{"formula": "YSc3In3N7", "sg": "Cm", "case": "neutral In vacancy (site 1 of 3), 42-atom cell, from the pure elements", "xc": "r²SCAN+D3(BJ)-ATM", "formation energy [eV]": 5.7}
{"formula": "Zn5CdS3Se3", "sg": "R3, rhombohedral", "case": "v_Se^{0} defect, 24-atom simulation cell, with respect to the elemental phases", "xc": "DFT (PBEsol)", "formation energy [eV]": 2.8}
{"formula": "Cs2GeAs2", "sg": "Ibam, orthorhombic", "case": "Ge_As^{0} defect, 30-atom simulation cell, with respect to the elemental phases", "xc": "r²SCAN+rVV10", "remark": "doubtful: it includes the strain energy of another functional's geometry", "formation energy [eV]": 1.3}
{"formula": "AgPt2Se4", "sg": "P2/m, monoclinic", "case": "v_Ag^{0} defect, 28-atom simulation cell, with respect to the elemental phases", "xc": "DFT (r2SCAN)", "formation energy [eV]": 0.9}
{"formula": "SrTiF5", "sg": "C2/c", "case": "neutral Ti vacancy, 28-atom cell, from the pure elements", "xc": "mBEEF", "remark": "doubtful: it includes the strain energy of another functional's geometry", "formation energy [eV]": 4.6}
{"formula": "Al2PAs", "sg": "P3m1, trigonal", "case": "v_As^{0} defect (site 4 of 4), 64-atom simulation cell, with respect to the elemental phases", "xc": "DFT (LDA)", "remark": "doubtful: it includes the strain energy of another functional's geometry", "formation energy [eV]": 4.1}
{"formula": "beta-tellurium monoiodide", "sg": "C2/m, monoclinic", "case": "v_Te^{0} defect (3-fold site), 24-atom supercell, I-rich conditions", "xc": "rVV10", "formation energy [eV]": -0.1}
{"formula": "Sn2Pd6P", "sg": "P31m, trigonal", "case": "C_i^{0} defect, 27-atom simulation cell, with respect to the elemental phases", "xc": "SevenNet-l3i5 (machine-learned potential)", "formation energy [eV]": 2.7}
{"formula": "SnGe13", "sg": "Imm2, orthorhombic", "case": "v_Ge^{0} defect (site 2 of 7), 28-atom supercell, Ge-rich conditions", "xc": "DFT (PBEsol)", "formation energy [eV]": 1.6}
{"formula": "PdYAs2", "sg": "C2/m, monoclinic", "case": "v_As^{0} defect (4-fold site), 32-atom simulation cell, with respect to the elemental phases", "xc": "hybrid DFT (HSE06)", "remark": "doubtful: it includes the strain energy of another functional's geometry", "formation energy [eV]": 1.4}
{"formula": "Ni3Co4", "sg": "P63/m, hexagonal", "case": "v_Co^{0} defect (next to 9 Co and 3 Ni), 28-atom supercell, Ni-rich conditions", "xc": "DFT (r2SCAN)", "formation energy [eV]": 1.7}
{"formula": "U3Ru2NiAl3", "sg": "P31m", "case": "neutral U interstitial, 27-atom cell, from the pure elements", "xc": "DFT (PBEsol)", "formation energy [eV]": 3.9}
{"formula": "Zn2Zr3Sc2", "sg": "R3m, rhombohedral", "case": "Zr_Sc^{0} defect (6-fold site), 28-atom simulation cell, with respect to the elemental phases", "xc": "DFT (r2SCAN)", "formation energy [eV]": 0.4}
{"formula": "Ga4InNAs4", "sg": "R3m, rhombohedral", "case": "v_As^{0} defect (site 4 of 4), 40-atom simulation cell, with respect to the elemental phases", "xc": "DFT (r2SCAN)", "formation energy [eV]": 3.3}
{"formula": "Ga3Ti10As3", "sg": "P-62m, hexagonal", "case": "v_Ti^{0} defect (next to 3 As, 3 Ga and 2 Ti), 48-atom simulation cell, with respect to the elemental phases", "xc": "hybrid DFT (HSE06)", "remark": "doubtful: it includes the strain energy of another functional's geometry", "formation energy [eV]": 2.5}
{"formula": "CrTl2AgCl6", "sg": "C2/m, monoclinic", "case": "Cr_i^{0} defect, 30-atom simulation cell, with respect to the elemental phases", "xc": "DFT (PBEsol)", "formation energy [eV]": 1.7}